Computed values

[PBEsol ΔSCF on HSE06 geometries] SiO2/4H-SiC(11-20) structure after nitridation, N atom (bonded to 3 Si at 1.73 to 1.75 Å; 4.4 Å from the defect's centre; 1.0 Å into the 4H-SiC from the interface) at interstitial H (charge -1; 2.4 Å into the amorphous SiO2 from the interface) in a stack (remark: atoms' shifts narrowly missed their lab check; one small model of the interface): XPS binding-energy shift of N 1s from the same atom's defect-free value = -0.46 eV, initial-state N 1s binding energy shift relative to the same atom in the defect-free structure = -0.51 eV, core-hole screening contribution to the N 1s shift with respect to the same atom in the absence of the defect = 0.05 eV
[HSE06 ΔSCF on r2SCAN+rVV10 geometries] pristine (10-10)-oriented slab of wurtzite-phase ZnO, N atom (in C6H18N3Zr; bonded to 2 C and Zr, and to Zn of the surface; one of 2 alike) of the adsorbed product of the step Zr(NMe2)4 → Zr(NMe2)3* + NMe2*, θ = 0.75 nm⁻² (remark: not checked against measurements; the product may have lower forms): N 1s BE shift vs. N bonded to 2 C and Zr in TDMAZ vapor = 0.95 eV
[HSE06 ΔSCF on r2SCAN+rVV10 geometries] α-cristobalite SiO2(101) with 4.9 single silanols per nm², N atom (in C7H12HfNS; bonded to 2 C and Hf) of the adsorbed product of the step O-Hf(C5H5)(NMe2)2* + H2S → O-Hf(C5H5)(NMe2)(SH)* + HNMe2 (earlier: HfCp(NMe2)3 binds at O-H and loses NMe2 as HNMe2), coverage 0.61 per nm² (remark: not checked against measurements; the product may have lower forms): nitrogen 1s core-electron binding-energy shift relative to N bonded to 2 C and Hf in gaseous HfCp(NMe2)3, averaged over 3 such atoms = 0.59 eV
[r2SCAN ΔSCF on HSE06 geometries] SiO2/GaN(1-100) interface, N atom (bonded to 3 Ga at 1.85 Å; 0.0 Å from the defect's centre; 0.8 Å into the GaN from the interface) at an N dangling bond (backed by three Ga) (charge -1; 0.8 Å into the GaN from the interface) in a stack (remark: atoms' shifts narrowly missed their lab check; one small model of the interface): N 1s core-level shift (CLS) from the mean binding energy inside the GaN in the absence of the defect = -1.78 eV